a tetragonal SrNi$_2$Sb$_2$(1 0 3) slab (space group I4/mmm) (no spin) was studied in r²SCAN+rVV10, where its specific surface energy equals 0.73 J m-2.

Within r²SCAN+rVV10, a rhombohedral HgU$_2$O$_7$(10$\bar{1}$4) slab (space group R$\bar{3}$m) (remark: perhaps lowered by a distortion) is found to have a specific surface energy of 1.00 J m-2.

Within DFT-PBE, an orthorhombic La$_2$Co(0 0 1) slab (space group Pnnm) (no spin) is found to have a specific surface energy of 0.81 J m-2.

The (001) surface of CsIrPb4 (space group P4/nbm) was studied in DFT-PBE, where its specific surface energy equals 0.18 J m-2.

The (101) surface of Pt2Be (space group I4/mmm) was studied in DFT-PBE, where its specific surface energy equals 1.87 J m-2.

The (10-12) surface of Lu2In (space group P63/mmc) was studied in DFT-PBE, where its specific surface energy equals 1.09 J m-2.

The (210) surface of PaOs (space group Pm-3m) was studied in DFT-PBE (remark: perhaps lowered by a distortion), where its specific surface energy equals 1.15 J m-2.

a cubic La$_2$NiIr(1 1 0) slab (space group Fm$\bar{3}$m) (no spin) was studied in DFT-r2SCAN, where its specific surface energy equals 0.81 J m-2.